* K2 O3 Se1 in P-3m1: G0W0+BSE ground-state direct-exciton binding energy 2.263 eV, lowest bright exciton energy 5.835 eV, 589 nm refractive index with excitonic contributions included 1.644